YbCd2P2 [P-3m1], temperature: 300; Boltzmann equation in PET-OMat, on a structure that the potential relaxed and DFT didn't; MLIP-BTE ⟨κ_lat⟩ at room temperature 2.13 W m-1 K-1; κph at room temperature along the most thermally conductive direction, from the BTE using a machine learning potential (MLP) 2.52 W m-1 K-1; lattice thermal conductivity along the least conductive direction at room temperature (BTE, machine-learned potential) 1.94 W m-1 K-1; ratio of maximum to minimum directional lattice thermal conductivity at room temperature from the Boltzmann transport equation with a machine learning interatomic potential 1.30; direction-averaged LTC in the isotopically pure limit at room temperature (MLP-based phonon BTE) 2.16 W m-1 K-1; mean ratio of phonon linewidth to phonon frequency at room temperature from the Boltzmann equation with MLIP force constants 2.9 %
SrC5 [Cmmm]; r²SCAN; volumetric mass density 3.58 g/cm^3; E_coh per atom 6.67 eV/atom; density of states at the Fermi level 0.228 per eV per atom
Sr2OF2 [P3m1]; r2SCAN, of the electrons alone, at long wavelengths; n 1.658; birefringence 0.013
Ge2O3Te [Ima2]; r²SCAN; Fröhlich polaron coupling constant αe of conduction-band electrons 1.10; large-polaron binding energy Ep (electrons) 62.9 meV; Fröhlich αh 2.91; large hole polaron binding energy 173.6 meV; average energy of the polar LO modes 56 meV; ε∞ (polaron model input) 3.59